Task: estimate the DFT-r2SCAN result for an O atom (bonded to 1 Ga and 3 Zn; 3.84 Å from the defect) at interstitial H (charge -1; as H on metal; nearest metals In at 1.8 Å, Zn at 2.0 Å, Zn at 2.5 Å, Ga at 3.2 Å and Zn at 3.2 Å) in a-InGaZnO4 obtained at a quenching rate of 270 K ps⁻¹ (remark: such values missed their lab check; a learned potential made the glass; usually not the lowest form at this charge; includes a lasting rearrangement of the glass).
Answer: quadrupole coupling C_Q of ¹⁷O 2.38 MHz and field-gradient asymmetry η 0.47